Computed values

At the DFT-PBEsol level, Sr2Ir (space group Fm-3m) shows an electronic density of states near the Fermi level (within about 0.2 eV) of 0.877 states/eV per atom, a mean Fermi velocity ⟨v_F⟩ of 3.619 10⁵ m/s, a G_H of 17.44 GPa, an E_VRH of 46.02 GPa, an elastic modulus C11 of 93.41 GPa and an elastic modulus C12 of 17.01 GPa.
According to optB88-vdW, Rh2PdSb (space group I4/mmm) has an electronic density of states near the Fermi level (within about 0.2 eV) of 0.977 states/eV per atom and a mean Fermi velocity ⟨v_F⟩ of 3.183 10⁵ m/s.
According to DFT-PBEsol, InBiS2 (space group P2/c) (lattice fixed to that of AlBiS2) has an electronic density of states near the Fermi level (within about 0.2 eV) of 0.115 states/eV per atom.
According to DFT-r2SCAN, LuCu4Au (space group F-43m) has an electronic density of states near the Fermi level (within about 0.2 eV) of 0.546 states/eV per atom.
At the SCAN level, TiZnAl (space group Immm) shows an electronic density of states near the Fermi level (within about 0.2 eV) of 0.345 states/eV per atom.
According to DFT-PBEsol, Pt3Cu (space group I4/mmm) has an electronic density of states near the Fermi level (within about 0.2 eV) of 1.238 states/eV per atom, a mean Fermi velocity ⟨v_F⟩ of 2.613 10⁵ m/s, an unscreened plasma energy averaged over polarisation directions of 4.941 eV, a Drude plasma frequency for light polarized in the basal plane of 5.197 eV, an intraband plasma energy for polarisation parallel to the c axis of 4.383 eV and a directionally averaged resistivity–mean free path product of 7.516 10⁻¹⁶ Ω m².
According to DFT-HSE06, CoIn2 (space group I4/mcm) (remark: doubtful) has an electronic density of states near the Fermi level (within about 0.2 eV) of 0.439 states/eV per atom, a G_H of 48.01 GPa, an E_VRH of 124.7 GPa, an elastic modulus C11 of 164.7 GPa, an elastic modulus C12 of 67.89 GPa and an elastic modulus C13 of 56.86 GPa.
According to r2SCAN+rVV10, HfTiMnNi (space group P4mm) (on the lattice of HfTiMnRh) has an electronic density of states near the Fermi level (within about 0.2 eV) of 0.666 states/eV per atom and a mean Fermi velocity ⟨v_F⟩ of 3.519 10⁵ m/s.
According to DFT-HSE06, Al has an electronic density of states near the Fermi level (within about 0.2 eV) of 0.356 states/eV per atom and a mean Fermi velocity ⟨v_F⟩ of 15.99 10⁵ m/s.
According to optPBE-vdW, PdAl2 (space group Fm-3m) ((001) plane strained biaxially by +1.2%) has an electronic density of states near the Fermi level (within about 0.2 eV) of 0.396 states/eV per atom, a mean Fermi velocity ⟨v_F⟩ of 10.40 10⁵ m/s, an elastic strain energy of 1.978 meV atom⁻¹ and a mean biaxial stress (tension positive) of 1.504 GPa.
According to HISS, Mo2Ag2Cu (space group I4mm) (+2.4% uniaxial strain along [001], other dimensions held) has an electronic density of states near the Fermi level (within about 0.2 eV) of 0.601 states/eV per atom, an elastic strain energy of 5.614 meV atom⁻¹ and a uniaxial stress (+ tensile, − compressive) of 4.285 GPa.
At the DFT-r2SCAN level, ScNb2Al4 (space group I4/mmm) (on the lattice of ScW2Al4) shows an electronic density of states near the Fermi level (within about 0.2 eV) of 0.425 states/eV per atom.
According to DFT-r2SCAN, Sr2CuZnO4 (space group P4/mmm) (lattice fixed to that of Ba2CuZnO4) has an electronic density of states near the Fermi level (within about 0.2 eV) of 0.090 states/eV per atom.
At the DFT-r2SCAN level, ScAg5 (space group P-62m) shows an electronic density of states near the Fermi level (within about 0.2 eV) of 0.511 states/eV per atom, an unscreened plasma energy averaged over polarisation directions of 5.113 eV, a Drude plasma frequency for light polarized in the basal plane of 4.641 eV, an intraband plasma energy for polarisation parallel to the c axis of 5.946 eV, a directionally averaged resistivity–mean free path product of 13.13 10⁻¹⁶ Ω m² and an ab-plane ρ × λ of 15.15 10⁻¹⁶ Ω m².
At the rev-vdW-DF2 level, HfSnSe2Te2 (space group P-3m1) shows an electronic density of states near the Fermi level (within about 0.2 eV) of 0.171 states/eV per atom.
According to HISS+SOC, W2Nb (space group Cmcm) ((100) plane strained biaxially by +1.2%) has an electronic density of states near the Fermi level (within about 0.2 eV) of 0.354 states/eV per atom, an elastic strain energy of 6.948 meV atom⁻¹ and a mean biaxial stress (tension positive) of 5.523 GPa.
At the DFT-PBEsol level, Mg2Y (space group Fd-3m) (remark: doubtful) shows an electronic density of states near the Fermi level (within about 0.2 eV) of 1.115 states/eV per atom.
At the optB88-vdW level, NbTe2Cl2 (space group C2/m) shows an electronic density of states near the Fermi level (within about 0.2 eV) of 0.344 states/eV per atom.
At the DFT-r2SCAN level, Ca2Pd3Sb (space group R-3m) shows an electronic density of states near the Fermi level (within about 0.2 eV) of 0.466 states/eV per atom, an unscreened plasma energy averaged over polarisation directions of 4.701 eV, a Drude plasma frequency for light polarized in the basal plane of 3.910 eV, an intraband plasma energy for polarisation parallel to the c axis of 5.975 eV, a directionally averaged resistivity–mean free path product of 15.52 10⁻¹⁶ Ω m² and an ab-plane ρ × λ of 20.05 10⁻¹⁶ Ω m².
According to DFT-r2SCAN, LaCo2SnSi (space group I4mm) (lattice fixed to that of LaCo2SiGe) has an electronic density of states near the Fermi level (within about 0.2 eV) of 0.522 states/eV per atom.
According to DFT-HSE06, CoSi (space group Immm) has an electronic density of states near the Fermi level (within about 0.2 eV) of 0.203 states/eV per atom and a mean Fermi velocity ⟨v_F⟩ of 5.124 10⁵ m/s.
At the MS-B86bl level, Ti2MoAl5 (space group Pmmm) shows an electronic density of states near the Fermi level (within about 0.2 eV) of 0.581 states/eV per atom.
According to MS-B86bl, Cu2In (space group Cmcm) ((001) plane strained biaxially by +1%) has an electronic density of states near the Fermi level (within about 0.2 eV) of 0.276 states/eV per atom.
According to OFR2, Ag4SnSb (space group P4/mmm) (remark: doubtful) has an electronic density of states near the Fermi level (within about 0.2 eV) of 0.338 states/eV per atom.
At the DFT-HSE06 level, ZrTaSi (space group Imma) shows an electronic density of states near the Fermi level (within about 0.2 eV) of 0.510 states/eV per atom.
At the DFT-PBEsol level, Ti4AlC2As (space group P-6m2) shows an electronic density of states near the Fermi level (within about 0.2 eV) of 0.530 states/eV per atom.
At the r2SCAN+D3(BJ) level, LaAgGa2Al (space group I-4m2) shows an electronic density of states near the Fermi level (within about 0.2 eV) of 0.233 states/eV per atom.
According to DFT-HSE06, LaIrCo2 (space group R-3m) (on the lattice of LaFeCo2) has an electronic density of states near the Fermi level (within about 0.2 eV) of 0.345 states/eV per atom, a spin polarisation near the Fermi level of 4.33 % and a maximum local spin moment of 2.076 Bohr magnetons.
At the DFT (LDA) level, Pt6CdAg3 (space group Pm) (+1.5% biaxial strain in the (010) plane) shows an electronic density of states near the Fermi level (within about 0.2 eV) of 0.657 states/eV per atom.
At the SOGGA11 level, In3GaBi4 (space group I-42m) shows an electronic density of states near the Fermi level (within about 0.2 eV) of 0.080 states/eV per atom.
According to DFT (LDA), Sc3Ir2Cu (space group P4/mmm) (remark: doubtful) has an electronic density of states near the Fermi level (within about 0.2 eV) of 0.494 states/eV per atom.
According to HSE12s, CaZrCo2 (space group P4/mmm) has an electronic density of states near the Fermi level (within about 0.2 eV) of 0.583 states/eV per atom, a spin polarisation near the Fermi level of -1.15 % and a maximum local spin moment of 1.873 Bohr magnetons.